{"compound": "Pt₂Fe₇", "space_group": "P3̄1m", "method": "HSE06", "total magnetic moment per atom [μB/atom]": 2.49}
{"compound": "Mg₃Mn₂HgS₆", "space_group": "P3m1", "method": "PBEsol", "remark": "not the ground state", "total magnetic moment per atom [μB/atom]": 0.83}
{"compound": "V2FePd5", "space_group": "I4/mmm", "system": "on the lattice of Co2FePd5", "method": "HSEsol", "remark": "doubtful: the run may have ended in a false, metastable or unconverged electronic or spin state", "total magnetic moment per atom [μB/atom]": 0.53}
{"compound": "Mg₂CoPtCu₄", "space_group": "I4/mmm", "method": "PBEsol+SOC", "remark": "not the ground state", "total magnetic moment per atom [μB/atom]": 0.12}